Simulation summary

## Co2Cu2NiAl5 [P-1]
r2SCAN results
volume: 12.0 Å³ per atom

## hexagonal Y3Pd2In3 [No. 189], -1.6% biaxial strain in the (0001) plane
r2SCAN results
strain normal to the (0001) plane: 2.054 %

## tetragonal SnPb9Si2 [No. 115]
PET-OMAD-S (machine-learned potential) results
shear modulus (Hill average): 12.19 GPa
Young's modulus (Hill average): 32.68 GPa
elastic constant C11: 50.27 GPa
elastic constant C12: 22.79 GPa
elastic constant C13: 29.07 GPa
elastic constant C33: 45.46 GPa

## orthorhombic UCo2Ni2Sn [No. 44], +3.6% biaxial strain in the (100) plane
PBEsol results
volume: 14.1 Å³ per atom